interstitial H near the interface of SiO2 on relaxed Si0.25Ge0.75(001), 1.5 Å into the amorphous SiO2 from interface 2, bonded to 1 O at charge +1, bonded to 1 Si at charge -1 by DFT-HSE06 (remark: one site in one model; shallow levels aren't counted; the H stays a proton, with its electrons on the stack's own atoms; its depth differs with its charge) => thermodynamically stable charge state for EF at the Si0.25Ge0.75 valence band maximum 1 e, thermodynamically stable charge state at EF = E_CBM in Si0.25Ge0.75 -1 e